{"formula": "AlMn3C", "sg": "Cmcm, No. 63", "case": "(130) facet", "xc": "RPBE", "RPBE ΔE_ads(*H) [eV]": -0.46}
{"formula": "NiLiSb", "sg": "F-43m, No. 216", "case": "(110) facet", "xc": "RPBE", "remark": "relaxed again to a volume 10% larger than its try's", "RPBE ΔE_ads(*H) [eV]": -0.15}
{"formula": "Sn2AuPd5", "sg": "P4/mmm, No. 123", "case": "(112) facet, slab: large", "xc": "RPBE", "RPBE ΔE_ads(*H) [eV]": -0.41, "RPBE ΔE_ads(*S) [eV]": -0.48, "RPBE adsorption energy difference E_ads(H) − E_ads(S) [eV]": 0.07}
{"formula": "Ti2CrMgN4", "sg": "I-4m2, No. 119", "case": "(100) facet, slab: large", "xc": "RPBE", "RPBE ΔE_ads(*H) [eV]": 0.03, "*OH adsorption energy ΔE from RPBE [eV]": -0.37, "ΔE(*H) − ΔE(*OH) (GGA-RPBE) [eV]": 0.40}
{"formula": "Sn3TlHf35GeC28Sb10", "sg": "P3, No. 143", "case": "(0001) facet", "xc": "RPBE", "remark": "relaxed again to a c axis 11% longer than its try's", "RPBE ΔE_ads(*H) [eV]": -0.04, "*OH adsorption energy ΔE from RPBE [eV]": 0.19, "ΔE(*H) − ΔE(*OH) (GGA-RPBE) [eV]": -0.23}
{"formula": "BiRh2Sb", "sg": "Amm2, No. 38", "case": "(001) facet", "xc": "RPBE", "RPBE ΔE_ads(*H) [eV]": -0.16}
{"formula": "TiLiO2", "sg": "I4_1/amd, No. 141", "case": "(001) facet, slab: large", "xc": "RPBE", "RPBE ΔE_ads(*H) [eV]": 0.04}
{"formula": "PaYAs2", "sg": "R-3m, No. 166", "case": "(10-14) facet, slab: large", "xc": "RPBE", "RPBE ΔE_ads(*H) [eV]": 0.16, "*CO adsorption energy ΔE from RPBE [eV]": -1.19, "ΔE(*H) − ΔE(*CO) (GGA-RPBE) [eV]": 1.35}
{"formula": "Pd5Bi", "sg": "P-3m1", "case": "(0001) surface, slab: large", "xc": "RPBE", "RPBE ΔE_ads(*H) [eV]": -0.36, "RPBE ΔE_ads(*S) [eV]": -0.79, "RPBE adsorption energy difference E_ads(H) − E_ads(S) [eV]": 0.43}
{"formula": "ordered GaSb0.75As0.25", "sg": "P-43m, No. 215", "case": "(100) facet", "xc": "RPBE", "remark": "relaxed again to a volume 9% larger than its try's", "RPBE ΔE_ads(*H) [eV]": 0.57}
{"formula": "Pt7Te", "sg": "Fm-3m", "case": "(111) surface", "xc": "RPBE", "RPBE ΔE_ads(*H) [eV]": -0.42}
{"formula": "Nb3Rh4Sb4", "sg": "P-43m", "case": "(110) surface", "xc": "RPBE", "RPBE ΔE_ads(*H) [eV]": -0.51}
{"formula": "PbNi", "sg": "P4/nmm, No. 129", "case": "(001) facet", "xc": "RPBE", "RPBE ΔE_ads(*H) [eV]": -0.11}
{"formula": "CoSn4", "sg": "Ccce", "case": "(010) surface", "xc": "RPBE", "RPBE ΔE_ads(*H) [eV]": 0.43}
{"formula": "Ru2Ca2BaO7", "sg": "Cmc2_1, No. 36", "case": "(100) facet", "xc": "RPBE", "RPBE ΔE_ads(*H) [eV]": -0.34, "*OH adsorption energy ΔE from RPBE [eV]": 0.20, "ΔE(*H) − ΔE(*OH) (GGA-RPBE) [eV]": -0.54}
{"formula": "ZrMoSe", "sg": "P4/nmm", "case": "(001) surface, slab: large", "xc": "RPBE", "RPBE ΔE_ads(*H) [eV]": 0.88, "RPBE ΔE_ads(*S) [eV]": 1.75, "RPBE adsorption energy difference E_ads(H) − E_ads(S) [eV]": -0.87}
{"formula": "Co3NiCu8", "sg": "P3m1", "case": "(0001) surface, slab: large", "xc": "RPBE", "RPBE ΔE_ads(*H) [eV]": -0.17, "RPBE ΔE_ads(*S) [eV]": -1.09, "RPBE adsorption energy difference E_ads(H) − E_ads(S) [eV]": 0.92}
{"formula": "GaCu3Ca4", "sg": "Amm2, No. 38", "case": "(001) facet", "xc": "RPBE", "RPBE ΔE_ads(*H) [eV]": -0.32}
{"formula": "Zn3Pt2Rb", "sg": "Cmcm, No. 63", "case": "(100) facet", "xc": "RPBE", "remark": "relaxed again to a volume 8% larger than its try's", "RPBE ΔE_ads(*H) [eV]": -0.11}
{"formula": "AlCo2B2", "sg": "I4_1/amd, No. 141", "case": "(110) facet", "xc": "RPBE", "RPBE ΔE_ads(*H) [eV]": -0.28, "RPBE ΔE_ads(*N) [eV]": -0.57, "RPBE adsorption energy difference E_ads(H) − E_ads(N) [eV]": 0.28}
{"formula": "Mg3Ni2", "sg": "P42/mnm", "case": "(101) surface", "xc": "RPBE", "RPBE ΔE_ads(*H) [eV]": -0.51}